Computed values

compound; case; theory; remark; IR intensity per cell from the dynamic dipole normal to the surface [km/mol]
α-cristobalite SiO2(101) with 4.9 single silanols per nm²; band of the antisymmetric Si-O stretch of O bonded to two Si (one mode per cell) at the reacting site before the step O-SiMe3* + SiH2(NEt2)2 → O-SiH2(NEt2)* + SiMe3(NEt2) (earlier: SiMe3(NMe2) binds at O-H and loses NMe2 as HNMe2), 1.6 nm² cell; rev-vdW-DF2; not checked against measurements; 300